- N-covered RuAl(110) at a coverage of 12.0 N atoms/nm², starting from the clean surface, 1.00 nm² slab cell: r²SCAN+rVV10 (remark: a rebuilt layer, which a real surface needn't reach; r2SCAN+rVV10's magnetism here may be an artefact) mean Bader charge (added N bonded to 3 Al and 1 Ru, with at least one of those over 0.6 Å above it) -2.12 e, mean N-Al bond length (added N bonded to 3 Al and 1 Ru, with at least one of those over 0.6 Å above it) 1.897 Å, mean N-Ru bond length (added N bonded to 3 Al and 1 Ru, with at least one of those over 0.6 Å above it) 1.978 Å
- gaseous IrO4, name: iridium tetroxide: r²SCAN-D4//ωB97X-D3(BJ) (remark: not checked against measurements) adiabatic IP 9.87 eV, vertical electron affinity 2.77 eV, AEA 3.19 eV, anion vertical detachment energy 3.27 eV
- one Mn adatom on free-standing monolayer h-BN with a tetravacancy (one N and its three neighbours removed) whose 6 rim atoms each hold one H: r²SCAN+rVV10 (remark: this method missed its lab check) depth of the deepest binding site below the free-atom energy (positive if bound) 0.23 eV, energy at the penetration transition state, referenced to the free atom 0.87 eV, energy relative to bulk Mn at its deepest site 3.22 eV, E_f of the penetration transition state (μ_Mn = bulk Mn) 4.33 eV, most favorable site energy, adatom on the perfect sheet as reference -0.07 eV, saddle-point energy for permeation through the sheet, relative to an adatom on the pristine sheet 1.04 eV
- perovskite phase of KTaO₃, film orientation: (001), biaxial strain: -1%, SG: P4mm, axes: pseudocubic, a ≤ b: LDA (remark: not checked against measurements; functionals disagree on how polar it is; the cell is polar, so this may be a frozen ferroelectric's response; the soft mode is very sensitive to the pseudopotentials) ionic polarization calculated from formal charges 4.3 μC/cm2
- a-SiBCN containing 8 at.% H (Si₂₈B₂₄N₅₄C₈H₁₀ cell), reaction Si-C + H2O → Si-OH + H-C of one molecule with one Si-C bond, one representative site: d(Si–C) = 2.01 Å, attacked Si neighbors 2 N + 2 C, leaving C neighbors 4 Si, ∠Si–C–Si = 91°, 115°, 117° from this bond: r²SCAN on r²SCAN+rVV10 geometries (remark: not checked against measurements; the glass is a bond-switching model; this glass's gap and easiest reactions may be those of defects) pre-reactive complex energy relative to the separated reactants (free molecule and empty glass) 4.04 eV
- monoclinic HfO2 (P21/c), interstitial Co, net spin 1 μB at charge -2 and 0 μB at charge -3: HSE06 + one-dimensional multiphonon theory (remark: one charge is never the lowest (negative U); may be a broken-symmetry spin state; other routes probably dominate; such values missed their lab check badly, and real capture can be far faster) electron capture cross section by direct multiphonon emission at 300 K for the defect in charge state -2 4.4e-22 cm², electron capture cross section by direct multiphonon emission at 150 K for the defect in charge state -2 7.1e-24 cm², electron capture cross section by direct multiphonon emission at 450 K for the defect in charge state -2 3e-21 cm², nonradiative electron capture coefficient at 300 K, direct multiphonon emission, for a center initially in charge state -2 4.1e-15 cm³/s, Eσ for electron capture near 300 K, initial charge state q = -2 0.14 eV
- gas-phase dissociative ionization e⁻ + SnCl2(OMe) → SnCl2⁺ + OCH3 + 2 e⁻: B2GP-PLYP-D3(BJ)//ωB97X-D3(BJ) (remark: not checked against measurements) thermodynamic threshold (T = 0 K) 11.25 eV
- a-In–Ga–Zn–O with cation ratio In:Ga:Zn = 5:1:3, In atom (with a share of the trapped electrons; neighbours O at 2.06, 2.17, 2.30 and 2.39 Å; nearest metal In at 2.92 Å; 1.68 Å from the defect) at an O vacancy (charge 0; the missing O was bonded to 3 In and 1 Zn; nearest metals In at 1.7 Å, In at 1.8 Å, In at 2.7 Å, Zn at 2.7 Å and In at 3.6 Å): HSE06 ΔSCF on r²SCAN geometries (remark: not checked against measurements; a learned potential made the glass) ΔEB(In 3d) with respect to the pristine-film In average 0.01 eV
- fifth transition state in the aqueous cleavage of the Si-N bond of Si(NH2)2-NH in the ring Si(NH2)2NH(SiH2NH)2 (a cluster model of silicon nitride) by water (helped by H3PO4), 3 further explicit waters, etchant at 1 mol/L, associative path; at this point: Si-N breaks: B3LYP-D4/C-PCM d(Si–N) for the bond to the leaving group 2.500 Å, imaginary frequency (absolute value) 152 cm^-1
- amorphous Si₃N₄ with 4.3×10¹⁴ cm⁻² NH₂ and 4.3×10¹⁴ cm⁻² NH, reaction N-H* + MoCl5 → N-MoCl4* + HCl at a full inhibitor layer of butylamine (bound by BuNH2 → C4H11N*; 1.7 per nm²), less one molecule per cell,, in-plane cell area 1.16 nm²: r²SCAN+rVV10 (remark: not checked against measurements; an unconfirmed saddle; its edge-sharing tetrahedra may be unusually reactive; one patch of a glass that a learned potential made; the slab has a lower form) transition-state energy relative to the separated reactants -1.55 eV, activation barrier relative to the adsorbed state 0.36 eV, ETS(inhibited) − ETS(uninhibited), each at its best site -0.55 eV
- Zr(OEt)4 adsorbed on bare Cu(111), adsorbed without dissociation, 0.67/nm²: r²SCAN+rVV10 minimum Zr-Cu distance between adsorbate Zr and surface Cu 2.94 Å, minimum O-Cu distance between adsorbate O and surface Cu 2.01 Å, largest change in Zr-O bond length on adsorption 0.148 Å, largest change in C-O bond length on adsorption 0.031 Å
- reaction chain-C6* → 2 CCC* on Al/Ni-terminated NiAl(110), chain-C6: a chain of bare carbon atoms: harmonic transition-state theory on rev-vdW-DF2 (remark: this method missed its lab check on barriers) log10 k_fwd (s⁻¹) at 200 °C -3.0, log10 k_fwd (s⁻¹) at 300 °C -0.4, log10 k_fwd (s⁻¹) at 400 °C 1.4, log10 of the backward rate constant in site⁻¹ s⁻¹ at 300 °C and unit coverages 6.6
- amorphous SiO2 with 4.1 OH per nm², AlCl3 adsorbed on a full inhibitor layer of (dimethylamino)trimethylsilane (bound by SiMe3(NMe2) + H* → SiC3H9* + C2H7N; 2.8 per nm²), less one molecule per cell,, 1.45 nm² cell, gas at 10 Pa: transition-state theory on optB88-vdW//r²SCAN+rVV10 (remark: not checked against measurements; one patch of a glass that a learned potential made; the slab has a lower form; with estimated vibrations) log10 θeq of the intact molecule at 250 °C, neglecting reactions -0.1
- amorphous Al₂O₃ with 7.2 OH/nm², reaction [C4H10O3P]* + Ru(tmm)(CO)3 → [C4H10O3P]Ru(tmm)(CO)2* + CO (Ru(tmm)(CO)3 = tricarbonyl(trimethylenemethane)ruthenium) at a full inhibitor layer of butylphosphonic acid (bound by BuPO3H2 + OH* → PC4H10O3* + H2O; 5.4 per nm²), 10 Pa gas pressure, 1.11 nm² cell: transition-state theory on r²SCAN+rVV10 (remark: not checked against measurements; from a constrained structure, not a true saddle; one patch of a glass that a learned potential made; the reference layer relaxed to a lower form; the slab has a lower form; with estimated vibrations) Arrhenius activation energy Ea with the adsorbed state as initial state, T = 250 °C 3.74 eV, log10 of the forward prefactor in s⁻¹ at 250 °C, with the adsorbed state as the initial state 12.0, log10 of the forward rate constant from the adsorbed state (s⁻¹) at 250 °C -24.0, log10 γ (γ = reaction probability per collision) at 250 °C -37.2
- oxygen vacancy in a TiN(001)/a-Ta₂O₅/TiN(001) electrode stack, 3-fold Ta-coordinated site in a-Ta₂O₅, 5.1 Å from the electrode's outermost plane at interface 1, 8.6×10¹³ cm⁻²: r²SCAN (remark: one site in one model; includes a wider rearrangement of the stack; not checked against measurements) formation energy with the electron reservoir at the electrode Fermi level and O₂ molecules as the atomic reservoir 6.01 eV, scavenging energy of this site's O into the electrode onto an inner N site, the displaced N moving towards or into the interface (negative if favorable) 6.50 eV, oxygen scavenging energy of this site, with the O filling an existing N vacancy of the electrode (negative = favorable) 1.29 eV, energy to move O from this site to the nearer interface (negative if favorable) 2.62 eV
- V_O + N near the interface of a-SiO₂ on a-InGaZnO₄, distance from interface 2 into the amorphous InGaZnO₄: 0.7 Å: r²SCAN (remark: one site in one model; the glass itself may hold the carrier; the same calculation in HSE06 missed its lab check) defect level (+2/+1) above EV of a-InGaZnO₄ 0.57 eV, defect level (+1/-1) above EV of a-InGaZnO₄ 0.99 eV